First-principles data

We ran r²SCAN on MoPdP2 in P63/mmc and found that its intraband plasma frequency is 3.19 eV, its rms Fermi velocity ⟨v_F²⟩^(1/2) is 4.89 ×10⁵ m/s, its resistivity–mean free path product (ρλ) is 24.9 ×10⁻¹⁶ Ω m², its ωp,min is 2.99 eV, its maximum plasma energy ħω_p is 3.56 eV and its figure of merit ρλ along the optimal transport axis is 21.4 ×10⁻¹⁶ Ω m². We ran r²SCAN on Ni4Cu3Ga2 in P-3m1 and found that its unscreened Drude plasma energy is 5.25 eV, its minimum unscreened plasma energy over polarizations is 3.62 eV, its lowest-energy plasmon is 14.96 eV, its Q_LSP (−ε′/ε″) at 633 nm is 0.48, its absorptance averaged over the solar spectrum in the opaque limit is 35 % and its luminous transmittance of a 10 nm thick film is 33 %. When CaInSn in P63/mmc is calculated with r²SCAN, the volume-normalized absorption cross section of a small nanosphere in water (400–700 nm) is 11 μm²/μm³ and the volume-normalized absorption cross section of a small nanosphere in water (700–1350 nm) is 2.0 μm²/μm³. We ran r²SCAN on Nb5Ge3 in P63/mcm and found that its volume-normalized absorption cross section of a small nanosphere in water (400–700 nm) is 12 μm²/μm³ and its volume-normalized absorption cross section of a small nanosphere in water (700–1350 nm) is 4.3 μm²/μm³. We ran r²SCAN on MgTi2Se4 in C2/m and found that its product of resistivity and electron mean free path along the least favourable axis is 154 ×10⁻¹⁶ Ω m² and its current spin polarization is 100 %. When La2Co2Si in C2/c is calculated with r²SCAN, the spectral reflectance R(λ) at 450 nm is 56 %, the spectral reflectance R(λ) at 550 nm is 59 %, the spectral reflectance R(λ) at 633 nm is 59 % and the spectral reflectance R(λ) at 650 nm is 58 %. We ran r²SCAN on Y3Zr3IrTe2 in P-62m and found that its CIELAB lightness L* is 74, its color coordinate a* is 3, its CIE b* is 9 and its chroma in the CIE L*a*b* colour space is 9. We ran r2SCAN shifted to the HSE06 gap+SOC on Rb3At2Br in Immm and found that its direct absorption edge (α = 1 μm⁻¹) is 3.40 eV, its calculated optical absorption onset relative to Eg is 0.09 eV, its direct absorption edge (α = 10 μm⁻¹) is 4.77 eV, its α at 589 nm (direct transitions only) is 0.00 per μm and its ideal solar cell efficiency η (thickness L = 0.5 μm, direct absorption) is 1.8 %. We ran r²SCAN on Ba2TbAg5S6 in C2/m and found that its heat of formation is -1.25 eV per atom. We ran r²SCAN on LaYPd5Ge2 in P4/mmm and found that its unscreened Drude plasma energy is 3.58 eV, its minimum unscreened plasma energy over polarizations is 3.44 eV, its lowest-energy plasmon is 12.83 eV, its Q_LSP (−ε′/ε″) at 633 nm is 0.10, its absorptance averaged over the solar spectrum in the opaque limit is 43 % and its luminous transmittance of a 10 nm thick film is 22 %. When LiMn2GeO6 in P1 is calculated with HSE06, the calculated direct band gap is 2.24 eV. When Na2Pd(NO3)4 in P21/c is calculated with r²SCAN, the r2SCAN gap without SOC is 2.19 eV.